DFT results

With r2SCAN+rVV10, we obtain for ScZr₂Ru₄Bi intermetallic (space group I4/mmm, #139) a volume of 16.9 Å³/atom.
With r2SCAN+rVV10, we obtain for lead sulfide (PbS) (space group P1̄, #2) a density of 7.48 g/cm³, an energy above competing phases of 37 meV/atom and a cohesive energy of 3.72 eV/atom. Experimentally, PbS (Fm-3m) has a cohesive energy of 570 kJ/mol, or 2.95 eV per atom (heats of formation). Experimentally, PbS (galena, Fm-3m) has a density of 7.6 g/cm³.
With hybrid DFT (HSE06), we obtain for potassium lead mercury sulfide (K₂PbHgS₄) (space group I4̄2m, #121) a calculated band gap of 2.26 eV.
With DFT (r2SCAN), we obtain for Cd17Al2Si6O32 (space group P-1) a density of 5.83 g/cm³, an energy above competing phases of 37 meV/atom and a cohesive energy of 4.53 eV/atom.
Calculations on KTa₁₄Si₁₄N₃₅ (space group P6̄, #174) with r2SCAN+rVV10 (remark: the magnetic order is undecided) yield a largest atomic moment of 0.08 μB, a magnetisation of 0.05 T and a size of the spin polarisation at Fermi level of 64 %.
With r2SCAN+rVV10, we obtain for aluminum chromium oxide (Al₆CrO₁₂) (space group R3̄, #148) a shear modulus of 129 GPa and a Young's modulus of 329 GPa.
Calculations on iron tin antimonide (Fe₁₄Sn₉Sb) (space group Amm2, #38) with DFT (r2SCAN) (remark: with most of the surface rearranged) yield a mean surface energy of the equilibrium shape of 0.56 J/m², a share of the equilibrium shape on its main form of face of 52 %, a flatness of the equilibrium shape of 1.26, an elongation of the equilibrium shape of 2.01, a sphericity of the equilibrium shape of 0.83 and a formation energy of a 5 nm particle of 0.270 eV per atom.
With DFT (r2SCAN), we obtain for Hf2ZrN4 (space group I-42d) an energy of formation of -1.77 eV/atom.
Calculations on the (102) face of Na₂LiBa₄AgTe₄F₄ (space group P222, #16) with DFT (r2SCAN) yield a surface energy of 0.45 J/m2.
Calculations on samarium silver sulfide (SmAgS₂) (space group I4₁md, #109) with DFT (r2SCAN) yield a density of 5.81 g/cm³ and an energy above competing phases of 31 meV/atom.
With r2SCAN+rVV10, we obtain for calcium hafnium nitride (CaHf₂N₃) (space group P3̄m1, #164) a net moment of 0.00 μB/atom.
Calculations on Na₂GeO₃ (space group C2/m, #12) with DFT (r2SCAN) yield a density of 4.43 g/cm³, an energy above competing phases of 66 meV/atom and a cohesive energy of 4.31 eV/atom. As measured, Na2GeO3 (monoclinic) has a density of 3.31 g/cm³.
With r2SCAN0, we obtain for Sr16AuZr7O30(O2) (space group P1) (remark: the magnetic order is undecided) a net moment of 0.02 μB/atom.
Calculations on CdAsSe₂Br (space group C2/m, #12) with r2SCAN+rVV10 yield a density of 5.48 g/cm³, an energy above competing phases of 40 meV/atom and a cohesive energy of 2.74 eV/atom.
Calculations on the (010) face of lanthanum aluminum rhodium oxide (La₂AlRhO₆) (space group P2₁/c, #14) with DFT (r2SCAN) yield a surface energy of 1.59 J/m2.
With RPBE, we obtain for the (001) surface of Ta3Ni7Sb2 (space group P-4m2) an adsorption energy of H by RPBE of -0.06 eV, an adsorption energy of S by RPBE of 0.62 eV and an adsorption energy of H less that of S by RPBE of -0.68 eV.
With DFT (r2SCAN), we obtain for manganese silicide (Mn₃Si) (space group P4₂/n, #86) a shear modulus of 62 GPa and a Young's modulus of 151 GPa.
Calculations on Hf₄TeSe₇ (space group P3m1, #156) with hybrid DFT (HSE06) yield a calculated least direct gap of 0.98 eV and a calculated band gap with spin-orbit coupling of 0.60 eV.
Calculations on indium gallium arsenide (InGaAs₂) (space group I4̄2d, #122) (temperature: 300) with Boltzmann equation in PET-MAD, on a structure that the potential relaxed and DFT didn't yield a mean lattice thermal conductivity at 300 K by the Boltzmann equation in a learned potential of 15.59 W/(m K), a lattice thermal conductivity in its best direction at 300 K by the Boltzmann equation in a learned potential of 16.09 W/(m K), a lattice thermal conductivity in its worst direction at 300 K by the Boltzmann equation in a learned potential of 14.60 W/(m K), a ratio of the best direction's lattice thermal conductivity to the worst's at 300 K by the Boltzmann equation in a learned potential of 1.10, a mean lattice thermal conductivity with one isotope of each element at 300 K by the Boltzmann equation in a learned potential of 15.65 W/(m K) and a mean width of the phonons, as a share of their frequency, at 300 K by the Boltzmann equation in a learned potential of 0.82 %. When In0.5Ga0.5As (alloy, F-43m) is measured, the thermal conductivity is 0.05 W/(cm K) (polycrystal, lattice part, minimum of the alloy series).
With a fit to the RPA's screening (on r2SCAN's bands), we obtain for TlHg₃TiTa₃O₁₄ (space group R3̄m, #166) an inverse range of the screening of 1.38 Å⁻¹.
With r2SCAN+rVV10, we obtain for the (101̄3) face of indium gallium selenide (InGaSe₃) (space group P31c, #159) a surface energy of 0.57 J/m2.
Calculations on the (100) face of Ti₄C₂O (space group C2/m, #12) with DFT (r2SCAN) yield a surface energy of 2.00 J/m2.
With DFT (r2SCAN), we obtain for MnNi intermetallic (space group P4/nmm, #129) an energy of formation of -0.16 eV/atom.
With DFT (r2SCAN), we obtain for the (011̄5) face of lead zirconium oxide (PbZrO₃) (space group R3c, #161) a surface energy of 1.12 J/m2.